## amorphous InGaZnO4, Zn atom (bonded to 4 O; 2.63 Å from the defect) at an O vacancy (charge +2; the missing O was bonded to 1 Ga and 3 Zn; nearest metals Zn at 2.1 Å, Zn at 2.6 Å, Zn at 2.7 Å, Ga at 2.9 Å and In at 3.5 Å)
LAK on r2SCAN geometries results
remark: such values missed their lab check; a learned potential made the glass
electric quadrupole interaction constant C_Q(⁶⁷Zn): -32.1 MHz